Simulation summary

## In<sub>2</sub>Ga<sub>2</sub>NAs<sub>3</sub> in No. 6
PBEsol results
unit-cell edge length a: 6.529 angstrom
unit cell dimension b: 3.867 angstrom
lattice parameter c: 6.895 angstrom
conventional-cell β: 91.09 deg

## PbCdI4 in P3m1, #156, In atom occupying a Cd lattice site (In_{Cd}), sublattice concentration 1/4
PBE+D3(BJ) results
unit-cell edge length a: 4.393 angstrom
lattice parameter c: 13.96 angstrom
average distance from the dopant site to its 6 nearest neighbors: 3.140 angstrom
atomic volume change ΔΩ/Ω<sub>0</sub>: 1.201 %

## ScInN<sub>2</sub> in No. 38
PBE results
unit-cell edge length a: 4.610 angstrom
unit cell dimension b: 4.611 angstrom
lattice parameter c: 13.84 angstrom

## thenardite (sodium sulphate), chlorine atom occupying an oxygen lattice site, 1 out of 16
r2SCAN results
unit-cell edge length a: 6.384 angstrom
unit cell dimension b: 10.21 angstrom
lattice parameter c: 12.04 angstrom
average distance from the dopant atom to the nearest neighboring atom: 2.526 angstrom
atomic volume change ΔΩ/Ω<sub>0</sub>: 10.63 %